r²SCAN on r²SCAN+rVV10 geometries run on clean (0001)-oriented α-Al2O3 surface, Al atom (bonded to 3 N, and to 3 O of the surface) of intact adsorbed Al(NMe2)3, coverage 0.73 per nm² (remark: partly dissociated, with a bond stretched by over 18%) finished: ground-state Bader charge of Al = 2.45 e, Bader charge on core-ionised Al, counting the hole's positive charge = 2.63 e, gain in QTAIM electron population of the adsorbate due to the core hole (exaggerates the charge transfer) = 0.29